Calculations on PtAuAg$_2$ (space group #12) with r2SCAN yield a minimum interatomic distance of 2.824 Å.
With r2SCAN, we obtain for Ni4Au2Sn7 (space group C2/m) a minimum interatomic distance of 2.587 Å.
With r2SCAN, we obtain for Ba$_2$Ti$_3$Se$_8$ (space group #12) a minimum interatomic distance of 2.501 Å.
Calculations on Ru$_2$Co$_3$Ni$_2$ (space group #8) with PBEsol yield a minimum interatomic distance of 2.454 Å.
With PBEsol, we obtain for RuIr2Co (space group Cm) a minimum interatomic distance of 2.591 Å.
With HSE06, we obtain for strontium pyrotantalate (space group #12) a minimum interatomic distance of 1.834 Å.
With r2SCAN, we obtain for Rh$_2$AsBi (space group #14) a minimum interatomic distance of 2.390 Å.
Calculations on Bi$_2$Te$_2$Se (space group #11) with HSE06 yield a minimum interatomic distance of 2.816 Å.
With r2SCAN, we obtain for OsBiSe (space group #14) a minimum interatomic distance of 2.450 Å.
Calculations on Zn$_6$S$_5$Se (space group #5) with HSE06 yield a minimum interatomic distance of 2.348 Å.
Calculations on In$_4$AlN$_5$ (space group #8) with HSE06 yield a minimum interatomic distance of 1.894 Å.
With r2SCAN, we obtain for Ca2Cu2Si (space group C2/c) a minimum interatomic distance of 2.461 Å.